* titanium substituting for molybdenum at the (211) twin boundary in C11b MoSi2, one segregated atom for every 0.85 nm² of boundary: RPBE (remark: not checked against measurements) solute binding energy at the most stable site relative to a substitutional site in bulk MoSi2, negative if bound -0.50 eV
* CHOH on CH2CHCH2-precovered Ru(0001) (2.9 CH2CHCH2/nm²), surface cell area 1.02 nm²: optB88-vdW//rev-vdW-DF2 (remark: the same calculation in rev-vdW-DF2 missed its lab check on clean surfaces; an adsorbed state may be short-lived) energy of formation from CH4(g), H2O(g) and H2(g) 1.48 eV, coverage-induced change in adsorption energy from the clean surface (positive if weaker) 0.32 eV
* MgZn3Se4 (P-43m, No. 215), Sn atom occupying a Mg lattice site (Sn_Mg), ordered alloy: r2SCAN with HSE06 band edges (remark: a further charge may be stable) most positive stable charge state 2 e, lowest stable charge state 0.00 e
* amorphous In-Zn-O with In:Zn = 1:3, O atom (bonded to 1 In and 3 Zn; 2.73 Å from the defect) at interstitial H (charge -1; as H on metal; nearest metals Zn at 1.5 Å, Zn at 1.8 Å, Zn at 2.1 Å, Zn at 2.7 Å and Zn at 3.1 Å): r2SCAN (remark: not checked against measurements; a learned potential made the glass; usually not the lowest form at this charge; without the cell's charged background, about 0.2 eV higher per unit of positive charge; with the core hole its sign may differ) O 1s binding energy shift in the initial-state approximation, relative to the O mean in the pristine film 0.05 eV, change in the atom's initial-state O 1s binding energy on introducing the defect -0.15 eV
* gaseous Ga(OMe)3, name: trimethoxogallium: binary-encounter-Bethe (BEB) theory on G0W0 levels//ωB97X-D3(BJ) (remark: this method missed its lab check) peak electron-impact TICS 17.2 Å²
* clean Si(001)-2×1, with its top layer of Ge, reaction Al (second layer) + Ge (top layer) → Al (top layer) + Ge (second layer) (direct exchange between the top two layers; the two bonded atoms swap places directly, with no adatom or vacancy to help), 2.36 nm² cell: transition-state theory on r2SCAN+rVV10 (remark: not checked against measurements; the reference surface relaxed to a lower form) lg(k/s⁻¹) at 400 °C 4.8, lg(k/s⁻¹) at 600 °C 6.9, lg(k/s⁻¹) at 800 °C 8.2, lg(k/s⁻¹) at 1000 °C 9.0
* Rh in place of one Ni atom 1.4 Å below the Al-terminated NiAl(100) surface: rev-vdW-DF2 height h of Rh above the top atoms of the bare surface -1.12 Å, off-center displacement of Rh 0.24 Å, r(Rh–nearest Al) 2.47 Å, r(Rh–nearest Ni) 2.87 Å, net Bader charge of Rh -2.55 e, largest host-lattice atomic displacement u_max 0.16 Å
* perovskite BaTiO3 with 4 K for Ba and 4 Ta for Ti in 8 formula units, one quasi-random cell, stress-free, space group Cc, pseudocubic axes a ≤ b ≤ c: LDA (remark: not checked against measurements) lattice parameter along the a axis 3.952 Å, b-axis length 3.968 Å, cell parameter along the c axis 3.968 Å, unit-cell volume per formula unit (V/Z) 62.21 Å^3, mean bridging-anion bond angle between neighbouring octahedra 175.8 °, maximum absolute deviation of the lattice angles α, β, γ from 90° 0.1 °
* bare Ta(110) slab, surface Ta atom (bonded to 10 Ta, and to N of the adsorbate; level with the adsorbate-free surface's top heavy atom; one of 2 alike) beside adsorbed atomic N, 0.81 nm⁻² coverage: r2SCAN ΔSCF on r2SCAN+rVV10 geometries Ta 4f7/2 BE (vs. EF, one-point calibration to experiment) 22.30 eV, Ta 4f7/2 chemical shift referenced to the substrate's own Ta 4f7/2 line 0.74 eV, initial-state component of the Ta 4f7/2 binding energy shift with respect to the substrate line 0.88 eV, final-state component of the Ta 4f7/2 CLS (referenced to the substrate line) -0.14 eV
* θ-Al2O3 (C2/m), interstitial H next to interstitial H, charge +1, spin 1/2, about C1 symmetry, nucleus: O with 1 H at 1.55 Å and 3 Al at 1.78 to 1.93 Å, 1.55 Å from the atom with the most spin: HSE06 (remark: this charge is never the stable one) ¹⁷O A_iso -129 MHz, A_dip(¹⁷O) (A∥ = A_iso + 2A_dip) -29.8 MHz, quadrupolar coupling constant χ of oxygen-17 -0.80 MHz, asymmetry parameter η 0.28, ∫(ρ↑ − ρ↓) dV over the atom's Voronoi cell 0.179 electrons, integrated s spin density inside the atomic PAW sphere 0.015 electrons
* Zr(CH3O)(CH3) on the Si-terminated ZrSi2(021) surface (axes c < a < b): optB88-vdW//rev-vdW-DF2 (remark: the same calculation in rev-vdW-DF2 missed its lab check) formation energy taking Zr(s), CH4(g), H2O(g) and H2(g) as the reference states -1.02 eV
* fluorinated m-HfO2 (001) with bridging F at 7.6 per nm², recoil ejection of O from the surface, one trajectory, O atom with 2 O-Hf bonds to the surface, 0.21 Å down from the highest atom, given 13.11 eV at 25° from the outward surface normal, random unshadowed azimuth, cell area 1.06 nm², T = 0 K: r2SCAN molecular dynamics upward displacement of the O atom at 5.13 fs 0.57 Å, upward displacement of the O atom at 10.07 fs 1.03 Å, upward displacement of the O atom at 16.87 fs 1.54 Å, upward displacement of the O atom at 25.85 fs 2.05 Å, upward displacement of the O atom at 37.25 fs 2.55 Å, upward displacement of the O atom at 51.47 fs 3.03 Å
* amorphous In-Zn-O with In:Zn = 1:5, O atom (bonded to 4 Zn; 3.05 Å from the defect) at an O vacancy (charge 0; the missing O was bonded to 4 Zn; nearest metals Zn at 1.6 Å, Zn at 1.8 Å, Zn at 1.8 Å, Zn at 2.2 Å and Zn at 2.7 Å): HSE06 on r2SCAN geometries (remark: such values missed their lab check; a learned potential made the glass; it may ionize in a larger cell; the sign means little, as η is near 1) C_Q(¹⁷O) 2.53 MHz
* gaseous AuMe(PMe3), name: methyl(trimethylphosphine)gold: binary-encounter-Bethe (BEB) theory on G0W0 levels//ωB97X-D3(BJ) (remark: not checked against measurements) total cross section for ionization by electron impact at 70 eV 24.6 Å², total cross section for ionization by electron impact at 100 eV 23.6 Å², total cross section for ionization by electron impact at 200 eV 18.5 Å², total cross section for ionization by electron impact at 500 eV 10.8 Å², total cross section for ionization by electron impact at 1000 eV 6.52 Å²
* a Si vacancy near the interface of SiO2 on the polar faces of 4H-SiC (model 3), 5.8 Å into the 4H-SiC from interface 1, the Si face, (0001), of 4H-SiC against SiO2, at a site bonded to 4 C: HSE06 (remark: one site in one model; one charge is only metastable; this method missed its lab check) Franck–Condon level for -3 → -4 above the valence band top of 4H-SiC 3.86 eV, E(q = -4, geometry of q = -3) − E(q = -4, relaxed geometry) 0.38 eV, Franck–Condon level for -4 → -3 above the valence band top of 4H-SiC 3.09 eV, E(q = -3, geometry of q = -4) − E(q = -3, relaxed geometry) 0.39 eV, total mass-weighted displacement, -3/-4 1.2 amu^½ Å
* diplatinum silicide (Pt2Si) (I4/mmm, No. 139), interstitial O atom (O_i): RPBE (remark: not checked against measurements) E_f − E_f,min for O sites, Pt-rich limit bounded by zero native defect formation energy 0.40 eV
* aqueous cleavage of the Si-N bond of Si(SiH3)3-NHSiH3 (a cluster model of silicon-rich nitride) by F⁻, associative pathway, 3 additional explicit waters, etchant concentration 1 mol/L: ωB97M-V/SMD//B3LYP-D4 (remark: this method missed its lab check; the vibrations don't confirm a saddle) TS3 electronic energy (Si-N bond breaks, vs. free reactants) 8.4 kJ/mol
* the aqueous cleavage of the Si-O bond of Si(OSiH3)(OH)2-OH (a cluster model of SiO2) by F⁻ with NH4⁺, 3 further explicit waters, etchant at 1 mol/L, its parts already together, associative path: LC-ωPBE-D3(BJ)/SMD//B3LYP-D4 (remark: this method missed its lab check; the change with temperature is unreliable) log10 of the pseudo-first-order Eyring rate constant per bond in s⁻¹ at 80 °C and 1 mol/L preassociated etchant 2.1
* initially bare TiN(100), after adding 8.4 Cl per nm², one impact of a neutral 25 eV Ar atom, incident along the surface normal, on a trajectory passing 1.36 Å from the Cl atom 2.2 Å above the top and 1.01 Å from the N atom 0.3 Å below the top, substrate at 0 K: r2SCAN+rVV10 on r2SCAN geometries (remark: not checked against measurements; one trajectory, not a mean) post-impact energy of the relaxed slab and all species leaving it, kinetic energy excluded, with respect to the original slab and the isolated projectile 0.89 eV
* In on As's site near the interface of HfO2 on In-terminated InAs(001), 8.2 Å into the InAs from interface 1, the upper cation-terminated (001) face of InAs against HfO2, at a site bonded to 4 In: r2SCAN (remark: one site in one model; one charge is only metastable; includes a wider rearrangement of the stack; not converged with the cell's size; its depth differs with its charge; the same calculation in HSE06 missed its lab check) trap energy ET − EV for the +4/+2 transition, with respect to the InAs valence band -0.37 eV
* diamond cubic elemental silicon (Fd-3m, No. 227), O–Se defect pair (O_i–Se_Si), charge +1, spin 1/2, about Cs symmetry, nucleus: Si with 4 Si at 2.35 to 2.36 Å, 3.7 Å from the atom with the most spin, mean of 2 alike: HSE06 (remark: probably depends on the cell's size; the isotropic part lacks core polarization) ²⁹Si A-tensor principal component of least magnitude -18.3 MHz, ²⁹Si principal hyperfine coupling constant (intermediate in magnitude) -19.3 MHz, largest-magnitude principal value of the ²⁹Si hyperfine tensor -21.6 MHz
* amorphous In-Ga-Zn oxide (In:Ga:Zn = 1:4:1), Ga atom (bonded to 5 O; 3.25 Å from the defect) at interstitial H (charge +1; as a hydroxyl; nearest metals Zn at 2.5 Å, Ga at 2.6 Å, In at 2.6 Å, Ga at 2.8 Å and Ga at 2.8 Å): r2SCAN (remark: not checked against measurements; a learned potential made the glass; includes a lasting rearrangement of the glass; without the cell's charged background, about 0.2 eV higher per unit of positive charge; with the core hole its sign may differ) Ga 1s binding energy shift in the initial-state approximation, relative to the Ga mean in the pristine film 0.19 eV, change in the atom's initial-state Ga 1s binding energy on introducing the defect 0.15 eV
* Ni2Al3 (P-3m1), Sn on Al's site, the lowest of the inequivalent sites, rich limits set by the pure elements or spontaneous vacancies, ignoring other compounds: RPBE on r2SCAN geometries (remark: not checked against measurements) solution energy of Sn under Ni-rich conditions, relative to bulk Sn -0.27 eV, solution energy of Sn under Al-rich conditions, relative to bulk Sn 0.72 eV
* CH3CHCH2NCH3* → CH3CHCHNCH3* + H* on Al/Cu-terminated θ-CuAl2(101): r2SCAN+rVV10//rev-vdW-DF2 (remark: not checked against measurements; the surface itself rearranges) ΔEr (each adsorbed species calculated separately) 0.08 eV
* beta-trisilicon tetranitride, Ge–Ge defect pair (Ge_Si–Ge_Si), N↑ − N↓ equivalent to 0 μB at q = 0 and 1 μB at q = -1: HSE06 + one-dimensional multiphonon theory (remark: one charge is never the lowest (negative U); the pair isn't bound at some charges; from an extrapolated curve; such values missed their lab check badly, and real capture can be far faster) direct MPE electron capture cross section at 300 K (initial charge 0) 5.7e-18 cm², direct MPE electron capture cross section at 150 K (initial charge 0) 5.4e-20 cm², direct MPE electron capture cross section at 450 K (initial charge 0) 5.1e-17 cm², direct multiphonon electron capture coefficient at 300 K for the defect in charge state 0 7.8e-11 cm³/s, local Arrhenius activation energy of the electron-capture cross-section σn at about 300 K, trap charge 0 before capture 0.16 eV
* rupture of the Si-O bond of Si(OH)2-O in cyclic Si(OH)2O(SiH2O)3 by H2PO4⁻ in water, Si(OH)2O(SiH2O)3 serving as a cluster model of SiO2, plus 3 explicit H2O, etchant conc. 1 M, proceeding associatively on a path other than the lowest found: LC-ωPBE-D3(BJ)/SMD//B3LYP-D4 (remark: this method missed its lab check) activation free energy at 25 °C (largest rise from the reactants or any earlier minimum) 67.2 kJ/mol
* SnSSe (Se-Sn-S from the bottom) on SnSe2 bilayer as its top layer slides from the AbC AcB into the AbC BaC stacking, anion positions in capital letters, lowest plane first, strained to remove the lattice mismatch: optB86b-vdW (remark: not checked against measurements; sensitive to the choice of valence shells) Eb (AbC AcB stacking) 21.35 meV/Å^2, Eb for sliding out of AbC AcB stacking 26.44 meV per unit cell, ΔEb/A for sliding out of AbC AcB stacking 2.126 meV/Å^2, Eb for sliding out of AbC BaC stacking 19.35 meV per unit cell, ideal interlayer shear strength for sliding from AbC AcB stacking 461 MPa
* ZnInGaO4 (R3m), Mn on In's site, ordered model, charge +1, 3 unpaired electrons, no free-carrier scattering, averaged over directions: HSE06 (partly with r2SCAN force constants) + T-matrix and Boltzmann transport (remark: the same calculation in r2SCAN missed its lab check on dopants that give free carriers; the defect's scattering is probably a little low; leaves out scattering by the defect's spin or reorientation; the change in the bonds probably reaches beyond the atoms calculated; the real, disordered material conducts heat much less well) κ_lat(300 K) at a defect concentration of 1×10¹⁷ cm⁻³ 24.6 W/mK, kL (300 K, defect conc. 1e18 cm⁻³) 24.6 W/mK, κL at 300 K with 1 × 10¹⁹ defects/cm³ 24.3 W/mK, κL at 300 K with 1 × 10²⁰ defects/cm³ 22.0 W/mK, phonon thermal conductivity at 300 K and a defect density of 1 × 10²¹ cm⁻³ 14.8 W/mK
* surface reaction CH3CH(CH3)NC(CH2)NC(CH3)CH3* → CH3CH(CH3)NC(CH2)NC(CH2)CH3* + H* over η2-CuAl(001) (Al/Cu termination, b < c < a setting): optB88-vdW//rev-vdW-DF2 (remark: the same calculation in rev-vdW-DF2 missed its lab check; the barrier may be far too high, as the path may not begin at the reactant's lowest pose) transition-state energy relative to the adsorbed reactant 0.80 eV
* gas-phase ligand-exchange reaction SiH(OCH3)3 + AlH3 → SiH2(OCH3)2 + AlH2(CH3O): ωB97M-V//ωB97X-D3(BJ) Eckart tunneling correction factor for the highest transition state at 100 °C 1, Eckart tunneling correction factor for the highest transition state at 200 °C 1, Eckart tunneling correction factor for the highest transition state at 300 °C 1, Eckart tunneling correction factor for the highest transition state at 400 °C 1
* bare Mo(110), surface Mo atom (bonded to 10 Mo, and to 2 C and Co of the adsorbate; 0.2 Å below the adsorbate-free surface's top heavy atom) beside intact adsorbed Co(CO)3(NO), coverage 0.89 per nm²: RPBE ΔSCF on r2SCAN+rVV10 geometries (remark: its lab check passed, but had no case like this) Mo 3d5/2 BE (vs. EF, one-point calibration to experiment) 227.41 eV, Mo 3d5/2 chemical shift referenced to the substrate's own Mo 3d5/2 line -0.48 eV
* hafnium zirconate (HfZrO4) (Pc, No. 7), W–Al defect pair (W_Hf–Al_Zr), polar orthorhombic phase, Hf and Zr in alternate (001) planes, charge +2, spin 1/2, about C1 symmetry, nucleus: Hf with 7 O at 2.00 to 2.31 Å, 2.28 Å from the atom with the most spin: DD-PBE0 on HSE06 geometries ∫(ρ↑ − ρ↓) dV over the atom's Voronoi cell -0.006 electrons